Q: What does r2SCAN give for a neutral S vacancy in Pd3Bi2S2 (space group I213) (S-rich)?
A: The formation energy E_f is 1.71 eV.

Task: estimate the r2SCAN result for a neutral missing nitrogen atom in MgSiN (space group P-3m1, trigonal) (in the nitrogen-rich limit).
Answer: formation energy E_f 2.71 eV

Q: What does r2SCAN+rVV10 give for a neutral missing silver atom in Cs2AgCl3 (space group Pnma, orthorhombic) (in the silver-rich limit)?
A: The formation energy E_f is 1.65 eV.

Q: What does r2SCAN give for a neutral Ni vacancy in Sc4NiPd3 (space group Im-3m) (Ni-rich)?
A: The formation energy E_f is 1.08 eV.

Q: What does r2SCAN give for a neutral missing nitrogen atom in Li4ScHf2N5 (space group P2_1/m, monoclinic) (in the nitrogen-rich limit)?
A: The formation energy E_f is 4.36 eV.

Q: What does r2SCAN give for a neutral Zr vacancy in Zr5Pt2In4 (space group Pnma) (Zr-rich)?
A: The formation energy E_f is 1.27 eV.

Task: estimate the r2SCAN result for a neutral missing selenium atom in PdPtSe2 (space group P4_2/m, tetragonal) (in the selenium-rich limit).
Answer: formation energy E_f 3.50 eV

Task: estimate the r2SCAN+rVV10 result for a neutral missing tellurium atom in CsLu2CuTeSe3 (space group P3m1, trigonal) (in the tellurium-rich limit).
Answer: formation energy E_f 2.59 eV

Task: estimate the r2SCAN+U result for a neutral missing oxygen atom in Bi17W3O34 (space group P1, triclinic) (in the oxygen-rich limit).
Answer: formation energy E_f 3.11 eV

Q: What does r2SCAN+rVV10 give for a neutral missing copper atom in Rb2CuNbTe4 (space group C2, monoclinic) (in the copper-rich limit)?
A: The formation energy E_f is 1.17 eV.

Q: What does r2SCAN give for a neutral missing copper atom in CuZrTaS5 (space group Cmc2_1, orthorhombic) (in the copper-rich limit)?
A: The formation energy E_f is 1.41 eV.

Task: estimate the HSE06 result for a neutral missing oxygen atom in double perovskite Ba2LuNbO6 (in the oxygen-rich limit).
Answer: formation energy E_f 6.48 eV

Task: estimate the r2SCAN+rVV10 result for a neutral Te vacancy in Sr5Bi2Te2 (space group R-3m) (Te-rich).
Answer: formation energy E_f 4.64 eV

Q: What does r2SCAN+rVV10 give for a neutral missing tellurium atom in ordered Mg0.5Hg0.5Te (space group R3m, rhombohedral) (in the tellurium-rich limit)?
A: The formation energy E_f is 1.82 eV.

Q: What does r2SCAN give for a neutral O vacancy in Tl3Ru4O14 (space group C2) (O-rich)?
A: The formation energy E_f is 0.80 eV.

Task: estimate the r2SCAN result for a neutral missing dysprosium atom in DyRuGeSi (space group P2_1/m, monoclinic) (in the dysprosium-rich limit).
Answer: formation energy E_f 3.98 eV

Q: What does HSE06 give for a neutral missing oxygen atom in delafossite AgAlO2 (space group R-3m, rhombohedral) (in the oxygen-rich limit)?
A: The formation energy E_f is 4.65 eV.

Q: What does r2SCAN give for a neutral missing selenium atom in ordered Na1.5Li0.5WMo2Se4 (space group P-1, triclinic) (in the selenium-rich limit)?
A: The formation energy E_f is 3.50 eV.

Task: estimate the r2SCAN result for a neutral missing nitrogen atom in TiB4O2N4 (space group P3, trigonal) (in the nitrogen-rich limit).
Answer: formation energy E_f 6.78 eV

Task: estimate the r2SCAN+U result for a neutral missing oxygen atom in MnSiAs2O6 (space group P2_1/c, monoclinic) (in the oxygen-rich limit).
Answer: formation energy E_f 3.30 eV

Task: estimate the r2SCAN+U result for a neutral missing titanium atom in TiVO3 (space group R3c, rhombohedral) (in the titanium-rich limit).
Answer: formation energy E_f 4.61 eV

Task: estimate the r2SCAN result for a neutral O vacancy in PtTi15O32 (space group Fmmm) (O-rich).
Answer: formation energy E_f 2.72 eV

Task: estimate the r2SCAN result for a neutral missing sulfur atom in Pd4S (space group P-42_1c, tetragonal) (in the sulfur-rich limit).
Answer: formation energy E_f 2.61 eV

Q: What does r2SCAN give for a neutral missing selenium atom in NaSr3SnSe3 (space group I-43m, cubic) (in the selenium-rich limit)?
A: The formation energy E_f is 4.88 eV.

Q: What does r2SCAN+U give for a neutral missing oxygen atom in hexagonal perovskite BaNiO3 (in the oxygen-rich limit)?
A: The formation energy E_f is 1.64 eV.

Task: estimate the r2SCAN result for a neutral missing oxygen atom in K2MoO4 (space group Fd-3m, cubic) (in the oxygen-rich limit).
Answer: formation energy E_f 5.23 eV

Q: What does r2SCAN+rVV10 give for a neutral missing tellurium atom in BaY2Te4 (space group Pnma, orthorhombic) (in the tellurium-rich limit)?
A: The formation energy E_f is 3.95 eV.

Q: What does r2SCAN give for a neutral missing thallium atom in TlScW2O8 (space group C2/c, monoclinic) (in the thallium-rich limit)?
A: The formation energy E_f is 2.79 eV.

Task: estimate the r2SCAN result for a neutral missing sulfur atom in NaBa3CaSiS4 (space group I-4, tetragonal) (in the sulfur-rich limit).
Answer: formation energy E_f 4.88 eV

Q: What does HSE06+D3 give for a neutral missing sulfur atom in TlBi3In7SbS18 (space group Pm, monoclinic) (in the sulfur-rich limit)?
A: The formation energy E_f is 0.75 eV.

Task: estimate the r2SCAN result for a neutral Si vacancy in MgSi2C2 (space group R-3m) (Si-rich).
Answer: formation energy E_f 4.72 eV

Q: What does r2SCAN give for a neutral missing nitrogen atom in Li25Zr12CN23 (space group Cm, monoclinic) (in the nitrogen-rich limit)?
A: The formation energy E_f is 4.14 eV.